Crystal  System  Functional  Remark  ²⁹Si a_iso [MHz]  b(²⁹Si) (A∥ = a + 2b) [MHz]
silicon  Ta_Si defect, charge 0, spin 1/2, about D2d symmetry, nucleus: Si with 4 Si at 2.35 to 2.36 Å, 5.98 Å from the atom with the most spin, mean of 8 alike  DD-PBE0 on HSE06 geometries  the isotropic part lacks core polarization  -0.86  -0.35
4H-silicon carbide  Mg_Si defect, 4H polytype, charge 0, spin 1, on the quasi-cubic site of Si, about Cs symmetry, nucleus: Si with 4 C at 1.86 to 1.90 Å, 1.86 Å from the atom with the most spin  r2SCAN on HSE06 geometries  the isotropic part lacks core polarization  13.4  0.12
beta-silicon nitride  Sb_N defect, charge +1, spin 1/2, on the N site with 3 Si at a mean 1.74 Å, about Cs symmetry, nucleus: Si with 3 N at 1.72 to 1.77 Å and 1 Sb at 2.41 Å, 2.41 Å from the atom with the most spin, mean of 2 alike  r2SCAN on HSE06 geometries  this charge is never the stable one; the isotropic part lacks core polarization  6.82  -1.93